We ran r²SCAN on 2H-YCuO2 (P63/mmc) (+1.6% uniaxial strain along [0001], other dimensions held) and found that its energy difference ΔE with respect to the unstrained lattice is 3.457 meV atom⁻¹ and its σ (uniaxial, tension positive) is 4.473 GPa. We ran PET-OMAD-S (machine-learned potential) on VNO (P21/c) and found that its V/N is 8.8 Å³ per atom.